[PBEsol] Al4S2TeSe3 [P1]: formation energy = -0.80 eV per atom
[PET-OMat-S (machine-learned potential)] Hg4Zn3Se2Te5 [R3m]: formation energy = -0.29 eV per atom
[r2SCAN+D3(BJ)-ATM] Ag2InGaSe4 [I-42m]: formation energy = -0.50 eV per atom
[r2SCAN] In2BiSe [R-3m]: formation energy = -0.23 eV per atom
[r2SCAN] LaAuZnSb2 [P3m1]: formation energy = -0.69 eV per atom
[PET-MAD-S 1.6 (machine-learned potential)] Li4Mg2Cd2Bi3Sb [Fmm2]: formation energy = -0.49 eV per atom
[MACE-MPA-0 (machine-learned potential)] MnCoAl [P4/nmm]: formation energy = -0.29 eV per atom
[SCAN] KBaAs [F-43m]: formation energy = -0.92 eV per atom
[r2SCAN] Sr2Ir3Cu [R-3m]: formation energy = -0.25 eV per atom
[PBEsol+D3] Rb3LuBrCl5 [P1] (remark: doubtful: it includes the strain energy of another functional's geometry): formation energy = -2.24 eV per atom
[PET-OMAD-S+D3(BJ) (machine-learned potential)] LiYC [F-43m]: formation energy = -0.20 eV per atom
[LDA] ScGa2N3 [Immm] (remark: doubtful: it includes the strain energy of another functional's geometry): formation energy = -0.96 eV per atom